Task: estimate the r2SCAN+rVV10 shifted to the HSE06 gap result for RbTl2In3Cl6 in C2/m, #12.
Answer: photon energy at which the direct absorption coefficient reaches 1 μm⁻¹ 2.97 eV, calculated onset energy in excess of the band gap Eg 0.03 eV, photon energy at which the direct absorption coefficient reaches 10 μm⁻¹ 3.47 eV, α_dir(589 nm) 0.00 per μm and ideal solar cell efficiency for a 0.5 μm thick absorber with direct absorption only 5.0 %

Q: What does r2SCAN+rVV10 give for Cs5RbI6 in C2/m?
A: The B/G ratio is 2.38, the longitudinal sound velocity vL is 2.16 km/s, the transverse sound velocity is 1.12 km/s, the vm is 1.26 km/s, the Debye temperature TD is 98 K and the theoretical minimum κL is 0.17 W/(m·K).

Q: What does r²SCAN give for Pt2ZnGa in P4/mmm, #123?
A: The 11 component of the elastic stiffness tensor in Voigt notation is 277 GPa, the 12 component of the elastic stiffness tensor in Voigt notation is 178 GPa, the 13 component of the elastic stiffness tensor in Voigt notation is 157 GPa, the 33 component of the elastic stiffness tensor in Voigt notation is 267 GPa, the 44 component of the elastic stiffness tensor in Voigt notation is 58.8 GPa and the 66 component of the elastic stiffness tensor in Voigt notation is 127 GPa.

Q: What does r2SCAN shifted to the HSE06 gap give for CaY2ZrO6 in R3, #146?
A: The refractive index perpendicular to the c axis at 589 nm is 1.96 and the refractive index nc at 589 nm is 1.92.